Computed values

Formula  System  Theory  Remark  Result
amorphous GaZnO_x (Ga/Zn = 1/2)  O atom (bonded to 2 Ga and 2 Zn; 2.65 Å from the defect) at an O vacancy (charge +2; the missing O was bonded to 1 Ga and 3 Zn; nearest metals Zn at 2.3 Å, Zn at 2.4 Å, Zn at 2.7 Å, Ga at 3.0 Å and Ga at 3.5 Å)  r2SCAN  such values missed their lab check; a learned potential made the glass  oxygen-17 quadrupolar coupling C_Q -2.41 MHz; electric field gradient asymmetry parameter 0.58
gaseous SiCl2(OtBu)  name: (tert-butoxo)dichlorosilicon  G0W0@ωB97X-D3(BJ)//ωB97X-D3(BJ)  not checked against measurements  vertical ionization energy from occupied level 13 (counted from the HOMO, degenerate levels as one) 13.6 eV; vertical ionization energy from occupied level 14 (counted from the HOMO, degenerate levels as one) 13.8 eV; vertical ionization energy from occupied level 15 (counted from the HOMO, degenerate levels as one) 14.0 eV; vertical ionization energy from occupied level 16 (counted from the HOMO, degenerate levels as one) 14.2 eV; vertical ionization energy from occupied level 17 (counted from the HOMO, degenerate levels as one) 14.7 eV; vertical ionization energy from occupied level 18 (counted from the HOMO, degenerate levels as one) 15.7 eV
Mo(110)-(2×1) with 0.5 ML of O in threefold hollow sites  surface Mo atom (bonded to 2 O and 10 Mo, and to Mo of the adsorbate; 1.2 Å below the adsorbate-free surface's top heavy atom) beside the adsorbed product of the step MoO2Cl2 → MoO2Cl* + Cl*, coverage = 0.89/nm2  r²SCAN ΔSCF on r²SCAN+rVV10 geometries  its lab check passed, but had no case like this; the product may have lower forms  BE(Mo 3d5/2) relative to the Fermi edge with single-line experimental calibration 228.11 eV; binding energy offset of the molybdenum 3d5/2 photoemission peak from the substrate's own peak 0.22 eV; ΔBE_initial(Mo 3d5/2) vs. substrate peak 0.17 eV; screening component of the substrate-referenced molybdenum 3d5/2 binding-energy shift 0.05 eV
bare (111) slab of bixbyite-phase In2O3  surface In atom (bonded to 4 O, and to O of the adsorbate; 0.9 Å below the adsorbate-free surface's top heavy atom) beside adsorbed atomic O, coverage = 0.56/nm2  r²SCAN+rVV10  a bond of the surface opens  shortest In-O bond distance 2.11 Å; maximum bond distance r_max(In–O) 2.18 Å; indium–oxygen bond distance to the adsorbate 2.06 Å
α-GaN  F–F complex (F_N–F_N), charge +1, spin 1/2, about C1 symmetry, nucleus: Ga with 3 N at 1.95 to 1.99 Å, with the most spin  HSE06  this charge is never the stable one; the isotropic part lacks core polarization  gallium-69 hyperfine parameter along the principal axis of weakest coupling 1044 MHz; intermediate-magnitude principal value of the ⁶⁹Ga hyperfine tensor 1046 MHz; ⁶⁹Ga principal hyperfine coupling constant (largest in magnitude) 1194 MHz
amorphous In-Ga oxide (In:Ga = 2:1)  O atom (bonded to 3 In; 3.24 Å from the defect) at an O vacancy (charge +2; the missing O was bonded to 4 In; nearest metals In at 1.8 Å, In at 2.3 Å, In at 2.5 Å, In at 2.8 Å and Ga at 3.5 Å)  LAK on r²SCAN geometries  such values missed their lab check; a learned potential made the glass; includes a lasting rearrangement of the glass  oxygen-17 quadrupolar coupling C_Q 5.03 MHz
PtF6 adsorbed on Si-terminated PtSi(011) (b < a < c) precovered with 5.7 Cl nm⁻²  simulation cell of 1.58 nm² in the surface plane  rev-vdW-DF2  this method missed its lab check on clean surfaces; the surface itself rearranges; the layer rearranges into a higher form than its reference, and a lower one may exist; an adsorbed state may be short-lived; it may split as it lands  ΔΔE_ads vs. clean surface (positive = weaker binding) 2.18 eV
the second intermediate in the aqueous cleavage of the Si-O bond of SiF3-OAl(OH)3⁻ (a cluster model of a silicate of Al) by water (helped by H3PO4)  3 further explicit waters, etchant at 1 mol/L, associative path; at this point: adduct  ωB97M-V/SMD//B3LYP-D4  -  Si-O Wiberg bond order (bond to the leaving group) 0.58; IAO partial charge of the central Si 2.02 e; IAO charge q(O) of the leaving atom -0.90 e
an SnS-type monolayer of GeSe  at -2% biaxial strain, in a form that is relaxed from a start with the two planes slid opposite ways, and the metals close together between the chalcogens, on the polar form's lattice  PBEsol  not checked against measurements  energy referenced to the polar state 89.73 meV per 4-atom cell
amorphous GaZnO_x (Ga/Zn = 1/1)  O atom (bonded to 2 Ga and 1 Zn; 3.25 Å from the defect) at interstitial H (charge -1; as a hydroxyl; nearest metals Zn at 2.2 Å, Zn at 2.3 Å, Zn at 2.4 Å, Zn at 2.5 Å and Zn at 2.8 Å)  r2SCAN  not checked against measurements; a learned potential made the glass; metals trap two of the electrons; includes a lasting rearrangement of the glass; without the cell's charged background, about 0.2 eV higher per unit of positive charge; with the core hole its sign may differ  O 1s binding energy shift in the initial-state approximation, relative to the O mean in the pristine film -0.12 eV; O 1s binding energy shift without final-state effects, relative to the same atom in the absence of the defect 0.07 eV
bare Re(0001) substrate  ordered monolayer of the thiol C10H5F17S (R-SH → RS* + ½ H2, R = 1H,1H,2H,2H-perfluorodecyl), molecular coverage 3.81 nm⁻², 1 per periodic cell  optB88-vdW on rev-vdW-DF2 geometries  not checked against measurements  monolayer formation energy per molecule from the uncoated substrate and the vapor (negative values favorable) -3.04 eV
hydroxylated SnO2(110) surface of rutile carrying 4.7 terminal plus 4.7 bridging OH per nm²  N atom (in H3N2; bonded to H and N, and to Sn of the surface; accepting 2 H bonds from O) of the adsorbed product of the step OH* + N2H4 → NHNH2* + H2O, coverage = 0.78/nm2  HSE06 ΔSCF on r²SCAN+rVV10 geometries  its lab check passed, but had no case like this; the product may have lower forms  N 1s binding energy (referenced to the vacuum level of the adsorbate-free surface, calibrated to one measured line) 404.18 eV